DFT results

With DD-r²SCAN, we obtain for Ir on Si's site in diamond cubic Si [Fd-3m] (in its lowest form at each charge) an isotropic principal value of the elastic dipole (positive if it expands the crystal) (charge +1, Fermi level at the valence band top) of -1.6 eV.
Calculations on gaseous Nb((CH3)3CN)(N(CH3)2)2(HCOO) with ωB97X-D3(BJ) yield a dipole moment of 0.85 D.